PBEsol ΔSCF on r2SCAN+rVV10 geometries run on clean (0001) surface of ruthenium, C atom (bonded to 2 H and 2 C; one of 2 alike) of intact adsorbed BuOH, areal coverage of 0.99 per square nanometer (remark: not checked against measurements) finished: core-level C 1s binding-energy shift (relative to C bonded to 2 H and 2 C in gaseous BuOH, a mean over 2 such atoms, after adding the adsorbate-free surface's work function) = -0.81 eV
PBE0-D3(BJ)/SMD//B3LYP-D4 with no outer waters run on aqueous conversion of [Mg(NO3)(OH)(H2O)4] (octahedral, singlet, ligand bound by 1 O) to [Mg(NO3)(OH)(H2O)3] (octahedral, singlet, ligand bound by 2 O), balanced by liquid water; ligand, in any protonation state: nitrate (remark: not checked against measurements) finished: standard ΔG at 25 °C = -4.2 kJ mol⁻¹
HISS run on V_As defect in the vicinity of the interface between HfO₂ and the In-terminated (001) surface of InAs, 8.1 Å into the InAs from interface 1, the upper cation-terminated (001) face of InAs against HfO₂, site bonded to 4 In (remark: one site in one model; shallow levels aren't counted) finished: q(EF = E_VBM), InAs = 3 e, stable charge state at the CBM of InAs = 1 e
r2SCAN molecular dynamics run on initially clean a-HfO₂ carrying 2.5 HF per square nanometre, recoil ejection of OH from the surface, 1.19 nm² cell, 0 K, one simulation of a 8.592 eV kick along the outward normal to the whole OH unit, which is anchored by 3 O-Hf bonds and whose O sits 1.76 Å below the top atom (remark: a learned potential made the glass) finished: potential energy change at 62.18 fs = 6.31 eV, potential energy change at 76.51 fs = 6.45 eV
r2SCAN meta-GGA run on amorphous indium-gallium oxide (1:5 In:Ga), Ga atom (bonded to 4 O; 3.84 Å from the defect) at interstitial H (charge +1; as a hydroxyl; nearest metals Ga at 2.4 Å, In at 2.6 Å, Ga at 2.7 Å, Ga at 2.9 Å and Ga at 3.0 Å) (remark: such values missed their lab check; a learned potential made the glass) finished: ⁷¹Ga C_Q = 11.4 MHz, η (EFG) = 0.12
DFT (PBEsol) run on InP(110)-supported Mn_2 cluster (bare support), most favorable adsorption geometry found, cluster unreacted with the surface (remark: the same calculation in r2SCAN+rVV10 missed its lab check; an atom lies within the surface; the intact adatom is only metastable; a much lower form may have been missed; rests on an intact structure that is metastable against reacting with the surface; the heaped form may be barely stable, or a saddle) finished: cluster binding energy per atom vs. separated adatoms on the surface (positive = bound) = 0.36 eV, E_detach (one atom to an isolated adatom) = 0.71 eV
LAK on r2SCAN geometries run on amorphous In-Ga-Zn oxide (In:Ga:Zn = 4:1:1), O atom (bonded to 3 In and 1 Zn; 2.85 Å from the defect) at an O vacancy holding one H (charge -1; as H on metal; the missing O was bonded to 4 In; nearest metals In at 1.9 Å, In at 1.9 Å, In at 2.2 Å, In at 2.7 Å and In at 3.9 Å) (remark: such values missed their lab check; a learned potential made the glass; it may ionize in a larger cell; metals trap two of the electrons, and in HSE06 such forms are almost never as stable as charge +1) finished: ¹⁷O NMR quadrupolar coupling parameter C_Q = 2.51 MHz
r2SCAN molecular dynamics run on clean Cu(111) surface after addition of 13.7 S/nm², recoil ejection of S from the surface, individual trajectory of sulfur recoiling perpendicularly outward from the very top of the slab, initial kinetic energy 7.492 eV, 4 S–Cu bonds to the surface, 0 K, 0.66 nm² cell finished: magnetisation integrated within the S's atomic spheres at t = 8.14 fs = 0.00 μB, magnetisation integrated within the S's atomic spheres at t = 17.31 fs = 0.00 μB, magnetisation integrated within the S's atomic spheres at t = 26.71 fs = 0.00 μB, magnetisation integrated within the S's atomic spheres at t = 42.14 fs = 0.78 μB, magnetisation integrated within the S's atomic spheres at t = 63.4 fs = 0.93 μB, magnetisation integrated within the S's atomic spheres at t = 88.88 fs = 1.01 μB
HSE06 on r2SCAN+rVV10 geometries run on layered hexagonal AlN with its layers held flat and As on 2.08% of the anion sites, σ = 0, Al₄₈N₄₇As supercell (remark: this method missed its lab check) finished: calculated bandgap energy (counting any defect levels) = 4.2 eV
non-spin-polarized r2SCAN+rVV10//rev-vdW-DF2 in VASP run on reaction acac* → CH3C(CH)O* + CH3CO* on RuAl(110), acac: acetylacetonate (remark: the same calculation in rev-vdW-DF2 missed its lab check; these minima needn't be the lowest) finished: forward barrier height from the neighboring reactant-side minimum to the saddle point = 0.439 eV, reverse activation energy relative to the adjacent product-side local minimum = 1.160 eV
RPBE run on an O vacancy near the interface of HfO2/SiO2 on Si0.5Ge0.5(001) strained to Si, 0.3 Å into the Si0.5Ge0.5 from interface 1, the upper (001) face of Si0.5Ge0.5 against SiO2, total charge 0, reaction: Si-Si + H2O → Si-OH + H-Si (remark: one path at one site in one model; not checked against measurements) finished: initial-state energy, EIS, with the lone neutral site and H₂O in the gas phase as the energy zero = -0.95 eV, apparent reaction barrier measured from the isolated neutral site and gaseous H₂O = 2.12 eV, energy of the final state with respect to the neutral site plus free H₂O = 0.72 eV
rev-vdW-DF2//r2SCAN+rVV10 run on hydroxylated monoclinic ZrO2(-111), with 2.3 terminal OH, 2.3 bridging OH and 2.3 H2O per nm², reaction O-H* + InMe3 → O-InMe2* + CH4 (first ligand exchange), 1.33 nm² cell (remark: r2SCAN+rVV10 missed its lab check on barriers; other bonds change too) finished: Ea (relative to the adsorbed state) = 0.57 eV, ΔE‡_overall, largest rise from any state to a subsequent one, desorption step included = 0.57 eV
ωB97X-D3(BJ) run on transition state of the gas-phase silylation Cu(iPr-amd) + SiHCl3 → Cu(SiCl3) + HiPr-amd, singlet path; HiPr-amd: N,N'-diisopropylacetamidine, iPr-amd: N,N'-diisopropylacetamidinate finished: d(H–N) of the forming bond = 1.52 Å, Mayer bond order of the incipient H···N bond = 0.13
G0W0@ωB97X-D3(BJ)//ωB97X-D3(BJ) run on gaseous Si(OMe)2(OtBu), name: (tert-butoxo)dimethoxosilicon (remark: not checked against measurements) finished: binding energy of the occupied level numbered 19 from the HOMO, degenerate sets counted once = 22.6 eV, binding energy of the occupied level numbered 20 from the HOMO, degenerate sets counted once = 25.1 eV, binding energy of the occupied level numbered 21 from the HOMO, degenerate sets counted once = 30.7 eV, binding energy of the occupied level numbered 22 from the HOMO, degenerate sets counted once = 31.4 eV
ωB97X-D3(BJ) run on transition state of the gas-phase ligand exchange Ir(acac)(cod) + TiCl4 → Ir(cod)Cl + Ti(acac)Cl3, singlet path, step 2 of 2; acac: acetylacetonate, cod: 1,5-cyclooctadiene finished: distance between the Ti and O atoms that become bonded in the reaction = 1.78 Å, Mayer bond order of the Ti–O bond formed in the reaction = 0.89
ωB97M-V/C-PCM//B3LYP-D4 run on cleavage of the Ga–N bond by NH₃ in water for the Ga(OH)₂(H₂O)-NHGa(OH)₂(H₂O) cluster model of GaN, microsolvated by 3 extra waters, 1 mol/L etchant, metal binds the entering ligand first (remark: this method missed its lab check; includes the metal's uptake of water; the metal may hold too few waters; forms with a further bridge, which can be much lower, were left out) finished: Gibbs free energy of the intermediate (bond intact, new non-water ligand on the metal) relative to the separated reactants at 25 °C = -24.6 kJ mol⁻¹